{"compound": "SnCd2SeTe2", "space_group": "Immm", "method": "PET-OMat-S (machine-learned potential)", "Hill shear modulus [GPa]": 20.67, "VRH Young's modulus [GPa]": 53.99, "isotropic Poisson ratio (VRH)": 0.306, "isotropic aggregate V_P [km/s]": 3.339, "polycrystalline transverse sound velocity [km/s]": 1.766, "Debye temperature from elastic constants [K]": 192.9}
{"compound": "BaLaNO", "space_group": "Pca21", "method": "MACE-MPA-0 (machine-learned potential)", "remark": "doubtful: it relaxed to a cell whose proportions differ from the given one's by over 8%", "Hill shear modulus [GPa]": 22.15, "VRH Young's modulus [GPa]": 59.69, "isotropic Poisson ratio (VRH)": 0.348, "isotropic aggregate V_P [km/s]": 4.176, "polycrystalline transverse sound velocity [km/s]": 2.019, "Debye temperature from elastic constants [K]": 236.2}
{"compound": "Ag2Au4Y", "space_group": "I4/mmm", "method": "PET-MAD-S 1.6 (machine-learned potential)", "Hill shear modulus [GPa]": 25.30, "VRH Young's modulus [GPa]": 70.44, "elastic constant C11 [GPa]": 145.3, "elastic constant C12 [GPa]": 99.82, "elastic constant C13 [GPa]": 78.44, "elastic constant C33 [GPa]": 177.4}
{"compound": "NbHf4N4", "space_group": "I4/m", "method": "MACE-MPA-0 (machine-learned potential)", "Hill shear modulus [GPa]": 114.5, "VRH Young's modulus [GPa]": 297.8, "elastic constant C11 [GPa]": 380.8, "elastic constant C12 [GPa]": 196.7, "elastic constant C13 [GPa]": 149.1, "elastic constant C33 [GPa]": 483.6}